First-principles data

tetragonal ordered Rb₁.₅K₀.₅Po in P4̄m2, tetragonal
functional: PBEsol+SOC
remark: doubtful: it includes the strain energy of another functional's geometry
ΔE_mix vs. Fm3̄m K₂Po and Fm3̄m Rb₂Po: 3.242 meV/atom